Q: What does PET-OMat-S (machine-learned potential) give for VNBr [Cmmm] (remark: without LO-TO splitting)?
A: The highest-frequency Γ mode without LO–TO splitting is 706 cm^-1.

Task: estimate the Stillinger-Weber (force field) result for ZnCdSeTe [R3m] (+1.5% uniaxial strain along [1-100]) (remark: without LO-TO splitting).
Answer: highest-frequency Γ mode without LO–TO splitting 296 cm^-1

Task: estimate the SevenNet-l3i5 (machine-learned potential) result for Cd2SSe [P3m1] (at 0.5 GPa) (remark: without LO-TO splitting).
Answer: highest-frequency Γ mode without LO–TO splitting 246 cm^-1

Task: estimate the r2SCAN meta-GGA result for Ga4P3As [Amm2] (+2.25% uniaxial strain along [100]) (remark: without LO-TO splitting).
Answer: highest-frequency Γ mode without LO–TO splitting 361 cm^-1